Calculated properties

## α-cristobalite SiO$_2$(101) with 4.9 single Si-OH groups per nm², reaction O-HfBr3* + H2O → O-HfBr2(OH)* + HBr (co-reactant's ligand exchange; following O-H* + HfBr4 → O-HfBr3* + HBr; the grafted Hf is bonded to one O and one OH of the surface), lateral cell area of 1.63 nm²
transition-state theory on HSE06-D3(BJ)//r2SCAN+rVV10 results
remark: r2SCAN+rVV10 missed its lab check on barriers; the products lie above the transition state
log10 of the rate of crossing the barrier in s⁻¹ (from the gas at 1 Torr, per free site, 200 °C): 2.2
log10 of the rate of crossing the barrier in s⁻¹ (from the gas at 1 Torr, per free site, 300 °C): 2.4
log10 of the rate of crossing the barrier in s⁻¹ (from the gas at 1 Torr, per free site, 400 °C): 2.6
log10 of the rate constant of crossing the barrier in s⁻¹ (from the adsorbed state, 100 °C): 1.1
log10 of the rate constant of crossing the barrier in s⁻¹ (from the adsorbed state, 200 °C): 3.9
log10 of the rate constant of crossing the barrier in s⁻¹ (from the adsorbed state, 300 °C): 5.7

## bare TiN (100) substrate, N atom (bonded to 2 C and Hf, and to Ti of the surface; N-C 1.46 to 1.47 Å, N-Hf 2.29 Å, N-surface Ti 2.28 Å; one of 2 alike) of intact adsorbed HfCp(NMe2)3, at a coverage of 0.86/nm²
RPBE ΔSCF on r2SCAN+rVV10 geometries results
remark: not checked against measurements; the hole is probably overscreened in this small cell
core-level N 1s binding-energy shift (relative to N bonded to 2 C and Hf in gaseous HfCp(NMe2)3, after adding the adsorbate-free surface's work function): -1.16 eV

## gas-phase reaction e + OsOCl$_2$ → OsCl$_2$ + O⁺ + 2e
CCSD(T)//ωB97X-D3(BJ) results
remark: not checked against measurements; a large triples correction
thermochemical threshold energy at 0 K: 19.22 eV

## amorphous In-Ga-Zn oxide (In:Ga:Zn = 3:1:2), O atom (bonded to 2 In and 1 Ga; to 1 In, 1 Ga and 1 Zn without the defect; 3.98 Å from the defect) at an O vacancy holding one H (charge -1; as H on metal; the missing O was bonded to 1 In, 1 Ga and 2 Zn; nearest metals Zn at 1.9 Å, Ga at 1.9 Å, Zn at 2.4 Å, In at 3.2 Å and Ga at 3.4 Å)
DFT (r2SCAN) results
remark: not checked against measurements; a learned potential made the glass; it may ionize in a larger cell; metals trap two of the electrons, and in HSE06 such forms are almost never as stable as charge +1; without the cell's charged background, about 0.2 eV higher per unit of positive charge; with the core hole its sign may differ
initial-state O 1s binding-energy shift (relative to its element's mean in the defect-free film): -0.11 eV
initial-state O 1s binding-energy shift (relative to the same atom without the defect): 0.04 eV

## gas-phase ion-pair dissociation e⁻ + NiOCl → NiO⁺ + Cl⁻ + e⁻
B2GP-PLYP-D3(BJ)//ωB97X-D3(BJ) results
remark: not checked against measurements
thermochemical threshold energy at 0 K: 8.63 eV

## rutile TiO2 with 1 Al for Ti and 1 interstitial H in 8 formula units, lowest arrangement found, (110) film at 0% biaxial strain, space group P1
DFT (PBEsol) results
remark: not checked against measurements
lowest zone-center optical phonon (25-atom cell, no LO-TO splitting): 68 cm-1
highest zone-center optical phonon (25-atom cell, no LO-TO splitting): 3246 cm-1

## Σ89 (994)[1-10] symmetric tilt grain boundary in bcc W
DFT (r2SCAN) results
radius of the largest interstitial hole, to the nearest nucleus: 2.17 Å

## gas-phase reaction InI3 + H2O → InI2(OH) + HI
r2SCAN-D4//PBE0-D3(BJ) results
remark: not checked against measurements
reaction enthalpy at 298 K: 107.1 kJ/mol

## Ge replacing one Si atom at a depth of 3.1 Å in Ni-terminated δ-Ni$_2$Si(100), unit cell with b < a < c
rev-vdW-DF2 results
remark: this method missed its lab check on pure metals
segregation energy (from the like site 3.5 Å deep, negative if this site is favored): 0.01 eV

## the gas-phase dissociative ionization e⁻ + WCl5(SH) → WCl5⁺ + SH + 2 e⁻
r2SCAN-D4//ωB97X-D3(BJ) results
remark: not checked against measurements
thermochemical threshold energy at 0 K: 9.94 eV

## Si, interstitial osmium, charge 0, spin 1, about Td symmetry, nucleus: Si with 4 Si at 2.35 to 2.39 Å and 1 Os at 2.71 Å, 2.71 Å from the atom with the most spin, mean of 6 alike
PBEsol on HSE06 geometries results
remark: rough, as it's sensitive to the k-mesh; the isotropic part lacks core polarization
isotropic ²⁹Si hyperfine coupling a: 4.84 MHz
axial ²⁹Si hyperfine coupling b (A∥ = a + 2b): 0.48 MHz

## Pb-doped monoclinic ZrO$_2$ (P21/c) with Pb on 9.38% of cation sites and charge-compensating vacancies on 4.69% of O sites, cell and ions relaxed to zero stress, single Zr$_{29}$Pb$_3$O$_{61}$ SQS cell
DFT (PBEsol) results
remark: not checked against measurements
mean optical permittivity: 5.56

## gas-phase reaction Si(OMe)3(OEt) → Si(OH)(OMe)3 + C2H4
ωB97M(2)//PBE0-D3(BJ) results
remark: not checked against measurements
reaction enthalpy at 298 K: 57.5 kJ/mol

## OH on O-precovered Ir(111) (5.8 O/nm²), lateral cell area: 1.03 nm²
r2SCAN+rVV10//rev-vdW-DF2 results
remark: the same calculation in rev-vdW-DF2 missed its lab check on clean surfaces
formation energy (against H2O(g) and H2(g)): 0.10 eV
change in adsorption energy from the clean surface (positive if weaker): 0.00 eV

## amorphous Si3N4 with 4.3 NH2 and 4.3 NH per nm², reaction Ru(tmm)(CO)3 → Ru(tmm)(CO)2* + CO (Ru(tmm)(CO)3 = tricarbonyl(trimethylenemethane)ruthenium) at a full inhibitor layer of HCOOH (bound by HCOOH + NH2* → CHO2* + NH3; 4.3 per nm²), less one molecule per cell,, 1.16 nm² cell
r2SCAN+rVV10 results
remark: not checked against measurements; its edge-sharing tetrahedra may be unusually reactive; one patch of a glass that a learned potential made; the slab has a lower form
reaction energy (from the separated reactants to the adsorbed products): 0.59 eV

## Ru (hcp) bicrystal with a (40$\bar{4}$5) symmetric tilt boundary, rotation axis [1$\bar{2}$10]
DFT (r2SCAN) results
remark: not checked against measurements
work of separation to the crystal's plain, relaxed faces: 4.78 J/m²
work of cleaving the perfect crystal on the boundary's planes: 6.55 J/m²